Calculated properties

* GaN (hexagonal, P63mc) with 2.78% Sb occupancy on the N site (1.2×10²¹ cm⁻³), periodic array of neutral dopants, at the undoped r2SCAN lattice, no spin-orbit coupling: HSE06 on r2SCAN geometries (remark: not checked against measurements) computed band center of the lowest impurity band in the band gap, measured from the valence band maximum 0.59 eV, computed lowest in-gap impurity band, lower edge relative to the valence band maximum 0.54 eV, computed top of the lowest impurity band in the band gap, measured from the valence band maximum 0.81 eV, lowest in-gap IB filling 100 %, fraction on Sb of the lowest impurity band in the gap 42 %, Sb neighbor projection of the lowest in-gap impurity band 20 %
* MgZnO2, Pmc2₁ phase, with 12.5% of Mg replaced by Ge (2.6 × 10^21 cm^-3), ordered alloy, periodic array of neutral dopants, at the undoped r2SCAN lattice, no spin-orbit coupling: DFT (r2SCAN) (remark: not checked against measurements; the host is distorted throughout the cell; the valence band edge is ill-defined) computed band center of the lowest impurity band in the band gap, measured from the valence band maximum 0.15 eV, computed lowest in-gap impurity band, lower edge relative to the valence band maximum 0.06 eV, computed top of the lowest impurity band in the band gap, measured from the valence band maximum 0.23 eV, lowest in-gap IB filling 100 %, fraction on Ge of the lowest impurity band in the gap 0.0 %, Ge neighbor projection of the lowest in-gap impurity band 22 %